Calculated properties

[DFT-r2SCAN] InLi3 (I4/mmm, no. 139): a = 4.195 angstrom, lattice parameter c = 8.332 angstrom
[DFT-PBE] BiSb(11-20) surface (R3m, no. 160), slab thickness = 11.2 Å: E_vac − E_VBM = 4.42 eV
[MACE-MPA-0 (machine-learned potential)] AlAg(11-20) surface (P-6m2, no. 187), slab thickness = 4.4 Å: surface energy = 0.84 J/m²
[DFT-r2SCAN] HfO2 (Pbca), F substituting for O (4-fold site), 1 in 32: a = 5.160 angstrom, lattice parameter b = 5.318 angstrom, lattice parameter c = 10.15 angstrom, avg. dopant–NN distance (4 neighbors) = 2.310 angstrom, volumetric strain based on volume per atom = 0.536 %
[DFT-PBEsol] Ga3In2PAs4 (I-4m2, no. 119): Hill shear modulus = 36.29 GPa, Hill Young's modulus EH = 91.87 GPa, second-order elastic constant C11 = 120.7 GPa, second-order elastic constant C12 = 25.64 GPa, second-order elastic constant C13 = 49.04 GPa
[MACE-MPA-0 (machine-learned potential)] FeSi-type GaPt, silicon replacing gallium (Si(Ga)), substitution level 1/16: substitutional energy = 0.30 eV
[DFT-PBE] Bi3La, film, in (111) orientation,, ~9 Å thick: work function = 3.81 eV
[MACE-MPA-0 (machine-learned potential)] Sb2Te3 (Immm, no. 71), neutral tellurium monovacancy (V(Te)) (site 1 of 4), Te-rich limit, 30-atom supercell: formation enthalpy = 0.08 eV
[GFN1-xTB (tight binding)] MoWNb2S8 (P3m1, no. 156), tantalum replacing niobium (Ta(Nb)) (site 1 of 2), 12.5% Ta substitution: density of electronic states g(E) within roughly 0.4 eV on either side of the Fermi level = 0.464 states/eV per atom
[DFT-PBEsol] NaSbTe2 (R-3m, no. 166), neutral tellurium self-interstitial (Te(i)), 28 atoms per supercell: maximum host-atom displacement = 1.135 angstrom
[DFT-PBEsol] Ba2FeNbO6 (P4/mmm), La substituting for Ba, 25% La (remark: not the ground state): a = 3.991 angstrom, lattice parameter c = 8.202 angstrom, avg. dopant–NN distance (12 neighbors) = 2.828 angstrom, volumetric strain based on volume per atom = -0.799 %
[DFT-PBEsol] zinc-blende HfC, neutral interstitial copper atom (Cu(i)), 32 atoms per supercell: calculated maximum bandgap in the neighbourhood of the Fermi energy = 0.297 eV, calculated E_gap (HOMO-LUMO) = 0.000 eV